Calculated properties

* HgPbTe2 (space group P4/mmm): PET-OMat-S (machine-learned potential) bulk modulus B_0 42 GPa
* Pb4ZnSn3Se4Te4 (space group C2/m): MACE-MPA-0 (machine-learned potential) bulk modulus B_0 35 GPa
* Cu2InGaS4 (space group I-42m): PET-OMat-S (machine-learned potential) bulk modulus B_0 70 GPa
* CaMgSbI (space group R-3m): rVV10 bulk modulus B_0 25 GPa
* Au3Ag4In2 (space group C2/m): GGA-PBEsol bulk modulus B_0 121 GPa
* Co2Ni3Al2 (space group C2/m): MEAM (force field) bulk modulus B_0 180 GPa
* BaSrGe4Sb4 (space group P2/m): GGA-PBEsol bulk modulus B_0 46 GPa
* RbAuO (space group I4/mmm): B3LYP bulk modulus B_0 26 GPa